Computed values

Crystal & Space group & Theory & Result \\
\hline
Nb2Ta2BaO6 & #123 & r²SCAN & nearest-neighbour Ta–O distance 2.08 Å; nearest-neighbour Nb–O distance 2.09 Å; nearest-neighbour Ba–O distance 2.87 Å \\
Ba2NiUS5 & Cmc21 & r2SCAN+rVV10 & nearest-neighbour Ni–S distance 2.25 Å; nearest-neighbour U–S distance 2.60 Å; nearest-neighbour Ba–S distance 3.05 Å \\
WAl4 & Cm & r²SCAN & nearest-neighbour W–Al distance 2.54 Å; shortest Al–Al distance 2.62 Å \\
Al5Ti2Zr & #139 & r²SCAN & nearest-neighbour Ti–Al distance 2.74 Å; nearest-neighbour Zr–Al distance 2.83 Å \\
InBi3Te4 & #139 & r2SCAN+rVV10 & nearest-neighbour Bi–Te distance 3.13 Å; nearest-neighbour In–Te distance 3.19 Å \\
InZrSc14 & #38 & r²SCAN & nearest-neighbour Sc–In distance 3.01 Å; shortest Sc–Sc distance 3.09 Å; nearest-neighbour Sc–Zr distance 3.15 Å \\
GaInMnS4 & #160 & r2SCAN+rVV10 & nearest-neighbour Ga–S distance 2.27 Å; nearest-neighbour Mn–S distance 2.32 Å; nearest-neighbour In–S distance 2.56 Å \\
Os2Bi5O12 & #12 & r²SCAN & nearest-neighbour Os–O distance 1.98 Å; nearest-neighbour Bi–O distance 2.22 Å \\